Simulation summary

Task: estimate the r2SCAN result for Mn8Sn5 in Pnma.
Answer: formation energy from the elements -0.1 eV/atom